AlGaN2 (P3m1, #156), +2.4% uniaxial strain along [0001] / SCAN / electron band mass: 0.23 m₀
RhCoInAl (F-43m) / PBEsol / frequency of the lowest Γ-point optical mode (negative values denote imaginary frequencies): 173.4 cm-1
W2Pt3 (I4/mmm, #139) / PET-OMAD-S (machine-learned potential) / bulk modulus K: 286 GPa
Ta7Li6 (R-3m, #166) / r²SCAN / volumetric mass density: 10.40 g cm⁻³ / avg. NN distance rNN: 2.554 Å / unit-cell parameter a: 4.846 Å / c lattice constant: 30.82 Å / ⟨d⟩ from the Li site to its 12 NNs: 2.808 Å
HfFe2Al (Fm-3m, #225), +2% uniaxial strain along [110] / MN15-L / density of states within about 0.2 eV of the Fermi energy: 0.834 states/eV per atom / average Fermi velocity: 2.822 10⁵ m/s / spin polarisation in the vicinity of the Fermi level: -40.89 % / maximum atom-resolved spin moment: 2.706 μ_B
MoVTe4 (P-3m1, #164), +1% biaxial strain in the (0001) plane / PBEsol+SOC / net magnetic moment μ: 0.15 Bohr magnetons per atom
AlB2 (P6/mmm, #191), +1% uniaxial strain along [11-20] / HSE06 / V/N: 8.5 Å³ per atom
HfZrRuNi (P4mm, #99) / r²SCAN / density of states within about 0.2 eV of the Fermi energy: 0.714 states/eV per atom / average Fermi velocity: 3.995 10⁵ m/s
V4Mo3 (R-3m, #166) / MACE-MPA-0 (machine-learned potential) / elastic stiffness constant C44: 101.2 GPa / νH: 0.382 / speed of sound (longitudinal, polycrystalline): 6.524 km/s / transverse sound velocity vt of the polycrystalline aggregate: 2.850 km/s / Debye temperature ΘD from the average sound velocity: 393.5 K
RaMoF6 (R-3m, #166), +1% biaxial strain in the (11-20) plane / HSE06 / net magnetic moment μ: 0.25 Bohr magnetons per atom
SnZn5SeTe5 (Cm, #8) / r²SCAN / ⟨d⟩ from the Zn site to its 6 NNs: 2.918 Å
NbPd7 (Fm-3m), at 3 GPa / optB86b-vdW / density of states within about 0.2 eV of the Fermi energy: 0.817 states/eV per atom